Simulation summary

Formula; Symmetry; Method; Remark; Formation energy referenced to the R3 phases of Ca2RuCuO6 and Sr2RuCuO6 [meV per atom]
SrCaRuCuO6; R3; WC; doubtful: it includes the strain energy of another functional's geometry; 8.306